Q: What does r²SCAN+rVV10//rev-vdW-DF2 give for CO(ads) on Rh(100) (remark: the same calculation in rev-vdW-DF2 missed its lab check)?
A: The binding energy to the surface (negative if bound) is -2.33 eV and the ΔE$_{f}$ (vs. CH$_{4}$(g), H$_{2}$O(g), H$_{2}$(g)) is 0.74 eV.

Q: What does HSE06 give for a beryllium-for-silicon substitution (Be$_\text{Si}$) in 3C-SiC in F$\bar{4}$3m (3C polytype, charge -1, spin 1/2, about C3v symmetry, nucleus: Si with 4 C at 1.88 to 1.89 Å, 4.64 Å from the atom with the most spin, mean of 3 alike)?
A: The Voronoi atomic spin population ρ is 0.005 electrons, the spin-up minus spin-down p occupation in the atom's PAW sphere is 0.002 electrons and the d-orbital spin population in the atom's PAW sphere is 0.001 electrons.

Task: estimate the RPBE on r²SCAN+rVV10 geometries result for a short-circuited Mo(110)/wurtzite Al$_{0.67}$Sc$_{0.33}$N(0001)/Mo(110) capacitor (8 cation planes thick, ordered alloy with zigzag chains of the rarer cation, bcc Mo strained to fit the film, single domain, with In in place of all the outermost cations at its top interface, polarized toward the top interface) (remark: the same calculation in HSE06 missed its lab check; an interface reacted).
Answer: electron injection barrier at the electrode from which the polarization points away 0.75 eV, electron injection barrier at the electrode to which the polarization points 0.95 eV, φ$_{Bp}$ at the interface where P points from the electrode into the film 2.15 eV and hole Schottky barrier height with polarization pointing toward the interface 1.95 eV

Q: What does r²SCAN ΔSCF on r²SCAN+rVV10 geometries give for an O atom (in C5HF6O2; bonded to C, and to Sn of the surface; one of 2 alike) of reacted hexafluoroacetylacetone (enol) (split into C5HF6O2 (on Sn) and H (on O)) on bare SnO$_{2}$ rutile (110) surface (coverage 0.78 per nm²) (remark: not checked against measurements; other products may be lower)?
A: The O 1s binding energy shift with respect to O bonded to C in Hhfac vapor is -0.67 eV, the initial-state part of the O 1s shift (relative to O bonded to C in gaseous Hhfac) is 0.74 eV and the final-state relaxation contribution to the O 1s core-level shift, referenced to O bonded to C in the free Hhfac molecule is -1.41 eV.

Q: What does LAK on r²SCAN+rVV10 geometries give for hexagonal 2H-WS$_{2}$ (P63/mmc) with W sites 4.17% occupied by Tc (7.7×10²⁰ dopants/cm³) (bulk layered crystal, periodic array of neutral dopants, at the undoped r2SCAN+rVV10 lattice, site symmetry mm2, no spin-orbit coupling) (remark: not checked against measurements; another form is close in energy, and other methods may prefer it)?
A: The E$_{V}$(doped) − E$_{V}$(undoped) with the host cores aligned is -0.055 eV, the Bloch spectral weight of the VB edge is 91 %, the Tc-projected weight of the valence-band edge is 5.9 % and the valence-band-edge spin splitting ΔE$_{v}$ (minority − majority) is 0.061 eV.

Task: estimate the PBEsol ΔSCF on r²SCAN+rVV10 geometries result for a surface Ga atom (bonded to 3 O, and to O of the adsorbate; 0.2 Å below the adsorbate-free surface's top heavy atom) beside intact adsorbed MoO2Cl2 on clean (010) surface of β-Ga$_{2}$O$_{3}$ (coverage 0.73 per nm²) (remark: its lab check passed, but had no case like this; the surface is metastable, as it has a lower form; at best metastable, as a reacted form is lower).
Answer: Ga 2p3/2 chemical shift referenced to the substrate's own Ga 2p3/2 line -0.32 eV

Task: estimate the r²SCAN + one-dimensional multiphonon theory with HSE06 coupling result for O on N's site next to a vacancy of N in beta-Si3N4 in P63/m (on the N site with 3 Si neighbours at a mean 1.73 Å and the N site with 3 Si neighbours at a mean 1.74 Å, net spin 1 μB at charge +1 and 0 μB at charge 0) (remark: one charge is never the lowest (negative U); from an extrapolated curve; depends on where the coupling is taken; such values missed their lab check badly, and real capture can be far faster).
Answer: direct multiphonon hole capture cross-section at 300 K, charge state 0 6.4e-17 cm²

Task: estimate the r²SCAN with half a core hole result for an O atom (neighbours Ga at 1.84 Å (which has 4 O), Zn at 1.90 Å (4 O), Ga at 1.97 Å (5 O)) in non-crystalline In–Ga–Zn oxide with [In]:[Ga]:[Zn] = 2:1:3 (defect-free, quenched sample 5, 1 eV broadening, energy scale calibrated to ZnO's measured peak) (remark: such values missed their lab check; a learned potential made the glass).
Answer: oxygen K-edge XAS onset (0.25 Mb cross-section threshold) 532.39 eV, spectral centroid E$_{c}$ of the oxygen K-edge absorption in the range 528 to 548 eV 539.22 eV, O K-edge NEXAFS peak position (1st of 3) 535.3 eV, energy of the 2nd of 3 peaks in the O K-edge XANES 539.5 eV and O K-edge XANES peak position (peak 3 of 3) 545.9 eV

Q: What does r²SCAN give for Zn at the Σ19 (116)[1-10] symmetric tilt grain boundary in bcc Mo (1.63 solute atoms per nm²) (remark: this method missed its lab check)?
A: The most negative segregation energy among the sites, from the most stable site in bulk Mo (negative = attractive) is -1.02 eV.

Task: estimate the PBEsol result for the band of the C-H stretch of CH bonded to two O (one mode per cell) at the reacting site after the step O-HfCl3* + HCOOH → O-HfCl2(O2CH)* + HCl (earlier: HfCl4 binds at O-H and loses Cl as HCl) on (101) surface of α-cristobalite SiO$_{2}$ with 4.9 Q³ silanols/nm² (1.6 nm² cell) (remark: not checked against measurements; another conformer than in r2SCAN+rVV10; the product may have lower forms; rough, from few k-points).
Answer: integrated IR absorption intensity per cell, summed over both in-plane polarisations 29 km/mol

Q: What does RPBE on r²SCAN geometries give for dissolved Ta in RuSi in Pm-3m (rich limits set by the pure elements or spontaneous vacancies, ignoring other compounds) (remark: the same calculation in r2SCAN missed its lab check; may not be converged with the cell's size; this route is in doubt)?
A: The activation energy for Si-vacancy-mediated diffusion at equilibrium under Ru-rich conditions, referenced to the most stable site is 3.75 eV and the equilibrium activation energy for diffusion by the Si vacancy mechanism, relative to its most stable site (Si-rich limit) is 4.53 eV.

Q: What does r²SCAN+rVV10//rev-vdW-DF2 give for the Al(CH$_{3}$)$_{3}$* → Al(CH$_{3}$)$_{2}$* + CH$_{3}$* step on a mixed Al/Ir-terminated IrAl(110) slab carrying 9.8 co-adsorbed F per nm² (1.02 nm² cell) (remark: the same calculation in rev-vdW-DF2 missed its lab check on clean surfaces' barriers; the surface itself rearranges; the layer rearranges into a higher form than its reference, and a lower one may exist; an adsorbed state may be short-lived; it may split as it lands; the layer has a lower arrangement that the search missed; the search may have missed a lower arrangement of the layer; may include a further rebuilding of the surface; an earlier saddle may be higher)?
A: The forward activation barrier from the adsorbed reactant is 0.20 eV.

Task: estimate the HSE06 result for the ruthenium interstitial (Ru$_\text{i}$) in cubic GaAs (net spin 0 μB at charge +2 and 1 μB at charge +1) (remark: such barriers missed their lab check, and real ones can be far lower).
Answer: Marcus barrier height for electron trapping at the defect with charge +2 1.12 eV, classical hole capture barrier at charge +1 from the configuration coordinate diagram 0.00 eV and Marcus hole-capture barrier, q = +1 0.00 eV

Q: What does HSE06-D3(BJ)//r²SCAN+rVV10 give for the reaction HfH3* + F* + SiH4(g) → HfH4* + SiH3F(g) at the added Hf atom (originally bonded to 6 F) on (100) surface of HfF$_{4}$ with one extra HfF$_{4}$ unit (1.52 nm² cell) (remark: not checked against measurements)?
A: The ΔE$_{rxn}$ for the ligand-uptake step is 0.02 eV.

Q: What does ωB97M-V/C-PCM//B3LYP-D4 give for the aqueous cleavage of the Hf-O bond of HfF3-OSi(OH)3 (a cluster model of a silicate of Hf) by HF with H3O⁺ (3 further explicit waters, etchant at 1 mol/L, its parts already together, a path on which the metal first binds the new group) (remark: this method missed its lab check; B3LYP-D4 and ωB97M-V disagree, so the saddle may be misplaced; the metal has fewer neighbors than in many solids, so may react far more easily than its film; the metal may hold too few waters; ωB97M-V's barriers on metals are below measured ones; forms with a further bridge, which can be much lower, were left out)?
A: The ΔG‡(25 °C, largest rise from reactants or any earlier minimum) is 23.0 kJ mol⁻¹ and the log10(k$_{Eyring}$/s⁻¹) per bond at 25 °C with 1 mol/L pre-associated etchant is 8.8.

Task: estimate the r²SCAN with semicore states result for an O atom (bonded to 3 In and 1 Zn at 2.00 to 2.37 Å) in non-crystalline In–Ga–Zn oxide with [In]:[Ga]:[Zn] = 5:1:3 (defect-free, quenched sample 5) (remark: such values missed their lab check; a learned potential made the glass).
Answer: C_Q(¹⁷O) 1.20 MHz

Q: What does HSE06 ΔSCF give for an In atom (bonded to 5 O at 2.17 to 2.27 Å and 1 N at 2.20 Å; bonded to the added N; 2.1 Å into the amorphous In2O3 from the interface) at an O vacancy with added N (charge -1; at the interface) in a stack of bilayer of a-HfO$_{2}$ on top of a-In$_{2}$O$_{3}$ (remark: atoms' shifts narrowly missed their lab check; one small model of the interface)?
A: The ΔBE (In 3d, same atom, with defect minus without) is -0.48 eV.

Q: What does ωB97M-V//ωB97X-D3(BJ) give for the vapor-phase oxidative addition (OA) step Co(CH$_{2}$CHCH$_{2}$)(CO)$_{2}$ + HI → CoH(CH$_{2}$CHCH$_{2}$)I(CO)$_{2}$ (remark: this method missed its lab check on activation energies)?
A: The TS enthalpy at 298 K relative to separated reactants (singlet pathway, step 2 of 2) is -9.0 kJ mol⁻¹.

Task: estimate the RPBE//rev-vdW-DF2 result for the reaction Si3H8* → SiH3SiH2SiH2* + H* on Si-terminated MnP-type RhSi(011) (axes b < a < c) precovered with 4.4 PF3 per nm² (1.58 nm² cell) (remark: not checked against measurements; it may split as it lands).
Answer: reaction energy relative to isolated adsorbed species, without coadsorbate interactions 0.46 eV

Task: estimate the PBEsol ΔSCF on r²SCAN+rVV10 geometries result for a C atom (in C3NiO3; bonded to O and Ni; one of 3 alike) of the adsorbed product of the step Ni(CO)4 → Ni(CO)3* + CO* on bare Al(111) (coverage 0.91 per nm²) (remark: its lab check passed, but had no case like this; the product may have lower forms).
Answer: C 1s binding energy (referenced to the Fermi level, calibrated to one measured line) 286.50 eV

Q: What does r²SCAN+rVV10 give for a surface O atom (bonded to H and 2 Al, and to W of the adsorbate; donating 2 H bonds to O; level with the adsorbate-free surface's top heavy atom) beside the adsorbed product of the step O-H* + O-WF5* → (O)2WF4* + HF (earlier: WF6 binds at O-H and loses F as HF) on hydroxylated α-Al2O3(0001), with 15.3 bridging OH per nm² (coverage 0.73 per nm²) (remark: the product may have lower forms)?
A: The bond length d(O-H) is 0.98 Å, the shortest O–Al bond length is 1.87 Å, the longest O–Al bond is 2.01 Å, the O–W bond length to the adsorbate is 2.26 Å and the shortest donated H···O hydrogen-bond length is 2.02 Å.

Q: What does HSE06 give for a germanium vacancy close to the interface between SiO$_{2}$ and Si$_{0.75}$Ge$_{0.25}$(110) strained to the Si lattice constant (2.8 Å into the Si0.75Ge0.25 from interface 1, at a site bonded to 4 Si) (remark: one site in one model; the defect moves or rebonds away from this site; its rebonding leaves an atom further out short of a bond; not converged with the cell's size; this method missed its lab check; includes rebonding)?
A: The ΔQ between the relaxed geometries of charge states -1 and -3 is 15.4 amu^½ Å.

Task: estimate the PBEsol result for polar orthorhombic HfO$_{2}$ (space group Pca2_1) with 6.25% of the cations replaced by La and 6.25% by Ta (clamped to the polar phase's (001) plane at -2% biaxial strain, in its own lowest orientation, one quasi-random Hf28La2Ta2O64 cell) (remark: not checked against measurements).
Answer: energy above the polar Pca2_1 film -22.0 meV per formula unit

Q: What does r²SCAN+rVV10 give for Ga adatom on free-standing 1L 1H-MoTe$_{2}$ with one V_Mo point defect (remark: this method missed its lab check)?
A: The depth of the deepest binding site below the free-atom energy (positive if bound) is 4.02 eV, the relative energy of the deepest site (zero: Ga atom in its bulk) is -0.99 eV and the ΔE at the most stable site, relative to an adatom on the defect-free sheet is -2.63 eV.